Q: What does PBE+U give for Eu5Ta4O15 (P-3m1)?
A: The mean atomic volume is 14 Å³ per atom.